Calculated properties

Formula, System, Theory, Remark, Result
W(110) without adsorbates, "one impact of a neutral 75 eV Ar atom, 0° incidence, aimed 0.1 Å from the midpoint of the widest opening between the uppermost atoms, line of flight 1.57 Å from a top-layer W atom and 1.73 Å from a second top-layer W atom, T_slab = 0 K, at the force maximum on the projectile", DFT-r2SCAN, "not checked against measurements; one trajectory, not a mean", "potential energy U, with U = 0 for the slab at rest and the projectile infinitely far away 51.53 eV"
"hexafluorobutadiene adsorbed on Si0.5Ge0.5(100)-(2×1), with one Cl on each dimer atom", molecularly adsorbed at 0.82 per nm², r²SCAN+rVV10, one random arrangement of the alloy, "Bader charge on the adsorbate (net, positive for electron loss) -0.02 e; ΔE_vac on adsorption 0.08 eV"
SiH3N(CH3)2 on the Ni/Si-terminated NiSi(010) surface (b < a < c setting), -, rev-vdW-DF2, "some starts fell apart, so it may be short-lived", "d_min(N–Si), adsorbate N to surface Si 1.91 Å; minimum Si(ads)-Si(surf) bond distance 2.38 Å; d_min(Si–Ni), adsorbate Si to surface Ni 2.47 Å; d_min(H–Ni), adsorbate H to surface Ni 1.57 Å; largest C-N bond length inside the adsorbate 1.49 Å; internal N-Si bond length of the adsorbate 2.04 Å"
α-Ga2O3 (R-3c) with Sb/(Sb+Ga) = 3.12% (1.3×10²¹ cm⁻³), "periodically doped with neutral impurities, r2SCAN cell parameters from before doping, excluding SOC", DFT-r2SCAN, not checked against measurements, "CB group velocity divided by that of the pristine host, corrected for supercell folding and taken at the level one electron per impurity atom would reach 0.94; spectral weight of the unfolded conduction band at the level corresponding to one electron per dopant 86 %; proportion of conduction-band wavefunction weight on Sb sites at E_F assuming one electron per dopant 2.4 %; projection of the pristine host conduction band onto the atom the dopant replaces, at the Fermi energy assuming one electron per dopant 1.6 %"
amorphous In-Zn oxide (In:Zn = 1:3), "Zn atom (bonded to 4 O; 3.77 Å from the defect) at an O vacancy with one H 3.0 Å away (charge -1; as H on metal; the missing O was bonded to 1 In and 3 Zn; the metals nearest to the vacant site are Zn at 1.4 Å, Zn at 1.5 Å, In at 2.1 Å, Zn at 2.5 Å and Zn at 3.2 Å)", DFT-r2SCAN, "not checked against measurements; a learned potential made the glass; it may ionize in a larger cell; metals trap two of the electrons, and in HSE06 such forms are almost never as stable as charge +1; without the cell's charged background, about 0.2 eV higher per unit of positive charge; with the core hole its sign may differ", "Zn 1s binding energy shift in the initial-state approximation, relative to the Zn mean in the pristine film -0.42 eV; initial-state Zn 1s core-level binding energy shift relative to the same atom in the defect-free structure -0.10 eV"
"rearranged, initially bare m-ZrO2(001) slab with O replaced at an areal density of 2.8 nm⁻² by 2 F per O", 1.07 nm² slab cell, rev-vdW-DF2//r²SCAN+rVV10, -, "change in the vacuum level from the unmodified surface, with potentials aligned deep in the slab 0.04 eV"
Al1 F3, "PKA on the F sublattice, 176-atom α-AlF3 supercell at 0 K, 2-fold Al-coordinated recoil atom, v ∥ [0.86 0.14 -1 0.32], 29° to the nearest bond, b = 0.9 Å for the Al atom 1.6 Å ahead, one trajectory, T_recoil = 29.7 eV", PBEsol on r²SCAN geometries, not checked against measurements, stored energy E_stored of the displacement damage after structural relaxation 5.23 eV
CuAu-I ordered In0.5Ga0.5As, "nearest-neighbor H_i–Si_In pair, In and Ga in alternate (001) planes (the real alloy is mostly random), charge 0, Cs symmetry, local vibrational mode: the highest of 5, mainly a stretch of Si-H", RPBE at r²SCAN's lattice, -, harmonic wavenumber for a supercell of 64 lattice sites with single-k-point sampling 1868 cm⁻¹
wurtzite CdS, point defect Re_Cd, DD-RSH-CAM, -, "closest rhenium–sulfur distance, charge state +3 2.22 Å; Δr(Re) from the lattice site, q = +3 0.02 Å; closest rhenium–sulfur distance, charge state +2 2.25 Å; Δr(Re) from the lattice site, q = +2 0.02 Å; closest rhenium–sulfur distance, charge state 0 2.48 Å; Δr(Re) from the lattice site, q = 0 0.04 Å"
Si dangling bond back-bonded to three Si atoms near the Al2O3/Si(001) interface, "0.5 Å into the Si from interface 2, the lower (001) face of Si against Al2O3, total charge 0, reaction: among the atoms of Si-Cl + H2O, a step that breaks Si-Cl, Al-O and O-H and forms Si-O, Al-Cl and O-H", r²SCAN+rVV10, one path at one site in one model; a more direct path may be much lower; not checked against measurements, TS energy vs. isolated neutral passivated site + H2O(g) 0.37 eV
uncovered (0001) face of ruthenium, "band of the in-plane vibration of H bonded to three Ru (the lower in wavenumber of 2 such; one mode per cell) at the reacting site after the step C5H5* → C5H4* + H* (earlier: Cp is adsorbed alone), 1.0 nm² per periodic cell", r²SCAN+rVV10, such values missed their lab check in r2SCAN+rVV10; the product may have lower forms, harmonic vibrational frequency 730 cm⁻¹; harmonic wavenumber ν̃ of the deuterated analogue (D instead of H) 516 cm⁻¹
amorphous oxide of Ga and Zn in the atomic ratio 2:1, "Zn atom (bonded to 4 O at 1.89 to 2.00 Å), quenched sample no. 8, free of defects", DFT-r2SCAN, "such values missed their lab check; a learned potential made the glass; the sign means little, as η is near 1", nuclear quadrupole coupling constant C_Q of ⁶⁷Zn 20.3 MHz; asymmetry parameter of the nuclear quadrupole interaction 0.90